DFT results

At the DFT (PBEsol) level, AgLiMgO2 (C2/m) shows a me* of 0.35 m_e.

At the DFT (PBEsol) level, Na2Mg2PAs (P4mm) shows a me* of 0.15 m_e.

At the DFT (PBEsol) level, SnHgZn3S3Te2 (Cm) (remark: doubtful) shows a me* of 0.23 m_e.

According to SCAN, Cs2HfCl4Br2 (C2/m) (remark: doubtful) has a me* of 2.16 m_e.

According to DFT (PBEsol), Sr3LaY3O9 (R3) has a me* of 0.43 m_e.

At the r2SCAN meta-GGA level, Sn2Pb3Se6 (C2) (remark: doubtful: the gap is so narrow that the bands may be inverted) shows a me* of 0.41 m_e.

According to optB86b-vdW, Li2SiF6 (P-31m) has a me* of 0.71 m_e.

At the r²SCAN+D3(BJ) level, CdThF6 (Fm-3m) shows a me* of 0.72 m_e.

According to r2SCAN meta-GGA, K3ScBr6 (C2/m) (remark: doubtful) has a me* of 3.13 m_e.

At the TASK level, ZrSn2S2Se4 (P3m1) shows a me* of 0.52 m_e.

At the r2SCAN meta-GGA level, Ca3Nb2O8 (C2/m) shows a me* of 0.66 m_e.

According to GLLB-SC, MgTiRhTl (F-43m) has a me* of 1.01 m_e.

At the r2SCAN meta-GGA level, SrLaAgS3 (C2/m) shows a me* of 0.49 m_e.

At the DFT (PBEsol) level, HfTiN2O (I4mm) (remark: doubtful) shows a me* of 0.30 m_e.

According to r2SCAN meta-GGA, BaInGeH (P3m1) has a me* of 0.05 m_e.

At the r²SCAN+rVV10 level, CaZnAsF (P4/nmm) shows a me* of 0.24 m_e.